| Crystal | Space group | Theory | Result |
|---|---|---|---|
| LaCu<sub>5</sub>Al<sub>7</sub> intermetallic | #44 | r2SCAN | 5d-projected electron count per La site in the occupied bands 2.9; centre of gravity of the occupied La 5d states with respect to the Fermi energy -2.68 eV; 4f-projected electron count per La site in the occupied bands 0.2; centre of gravity of the occupied La 4f states with respect to the Fermi energy -2.08 eV; 3d-projected electron count per Cu site in the occupied bands 9.7; centre of gravity of the occupied Cu 3d states with respect to the Fermi energy -3.83 eV |
| KReOBr<sub>4</sub> | #12 | r²SCAN+rVV10 | 3p-projected electron count per K site in the occupied bands 6.0; centre of gravity of the occupied K 3p states with respect to the Fermi energy -13.36 eV; 5d-projected electron count per Re site in the occupied bands 4.8; centre of gravity of the occupied Re 5d states with respect to the Fermi energy -4.34 eV; 2p-projected electron count per O site in the occupied bands 4.7; centre of gravity of the occupied O 2p states with respect to the Fermi energy -5.64 eV |
| Sr<sub>2</sub>LaPd<sub>4</sub>Sn<sub>3</sub> intermetallic | #115 | r2SCAN | 5d-projected electron count per La site in the occupied bands 2.3; centre of gravity of the occupied La 5d states with respect to the Fermi energy -2.39 eV; 4f-projected electron count per La site in the occupied bands 0.2; centre of gravity of the occupied La 4f states with respect to the Fermi energy -2.32 eV; 4d-projected electron count per Pd site in the occupied bands 9.4; centre of gravity of the occupied Pd 4d states with respect to the Fermi energy -3.25 eV |
| Y2Ir2O7 | Fd-3m | r2SCAN | 4d-projected electron count per Y site in the occupied bands 1.1; centre of gravity of the occupied Y 4d states with respect to the Fermi energy -4.71 eV; 5d-projected electron count per Ir site in the occupied bands 6.7; centre of gravity of the occupied Ir 5d states with respect to the Fermi energy -3.24 eV; 2p-projected electron count per O site in the occupied bands 4.9; centre of gravity of the occupied O 2p states with respect to the Fermi energy -4.47 eV |
| Ba<sub>3</sub>Fe<sub>2</sub>PtO<sub>9</sub> (barium iron platinum oxide) | #164 | r²SCAN+U | 5p-projected electron count per Ba site in the occupied bands 5.9; centre of gravity of the occupied Ba 5p states with respect to the Fermi energy -10.52 eV; 3d-projected electron count per Fe site in the occupied bands 5.7; centre of gravity of the occupied Fe 3d states with respect to the Fermi energy -5.49 eV; 5d-projected electron count per Pt site in the occupied bands 7.2; centre of gravity of the occupied Pt 5d states with respect to the Fermi energy -5.15 eV |
| RbLi2Ga2(BO3)3 | P2/c | r2SCAN | 2p-projected electron count per B site in the occupied bands 1.0; occupied B 2p band center relative to the valence band maximum -4.31 eV; 2p-projected electron count per O site in the occupied bands 5.0; occupied O 2p band center relative to the valence band maximum -2.75 eV |
| Mn4ZnC2P | P-6m2 | r2SCAN | 3d-projected electron count per Mn site in the occupied bands 5.7; centre of gravity of the occupied Mn 3d states with respect to the Fermi energy -3.01 eV; 3d-projected electron count per Zn site in the occupied bands 10; centre of gravity of the occupied Zn 3d states with respect to the Fermi energy -7.32 eV; 2p-projected electron count per C site in the occupied bands 3.5; centre of gravity of the occupied C 2p states with respect to the Fermi energy -5.15 eV |
| W3MoTe2Se6 | P-6m2 | r²SCAN+rVV10 | 5d-projected electron count per W site in the occupied bands 5.0; occupied W 5d band center relative to the valence band maximum -3.42 eV; 4d-projected electron count per Mo site in the occupied bands 5.5; occupied Mo 4d band center relative to the valence band maximum -2.35 eV; 5s-projected electron count per Te site in the occupied bands 1.8; occupied Te 5s band center relative to the valence band maximum -11.39 eV |
| AcMgZn2In | I-4m2 | r2SCAN | 6d-projected electron count per Ac site in the occupied bands 2.8; centre of gravity of the occupied Ac 6d states with respect to the Fermi energy -1.89 eV; 5f-projected electron count per Ac site in the occupied bands 0.4; centre of gravity of the occupied Ac 5f states with respect to the Fermi energy -2.23 eV; 3d-projected electron count per Zn site in the occupied bands 9.9; centre of gravity of the occupied Zn 3d states with respect to the Fermi energy -7.26 eV |
| La<sub>2</sub>OCl<sub>3</sub> | #12 | r²SCAN+rVV10 | 5d-projected electron count per La site in the occupied bands 1.4; occupied La 5d band center relative to the valence band maximum -4.43 eV; 4f-projected electron count per La site in the occupied bands 0.2; occupied La 4f band center relative to the valence band maximum -3.73 eV; 2p-projected electron count per O site in the occupied bands 4.7; occupied O 2p band center relative to the valence band maximum -4.92 eV |
| YGaAl intermetallic | #12 | r2SCAN | 3p-projected electron count per Al site in the occupied bands 2.1; centre of gravity of the occupied Al 3p states with respect to the Fermi energy -3.02 eV |
| C<sub>5</sub>H<sub>3</sub>CdN<sub>5</sub>O<sub>2</sub> | #14 | r²SCAN+rVV10 | 2p-projected electron count per N site in the occupied bands 3.3; occupied N 2p band center relative to the valence band maximum -4.14 eV; 1s-projected electron count per H site in the occupied bands 0.7; occupied H 1s band center relative to the valence band maximum -6.16 eV |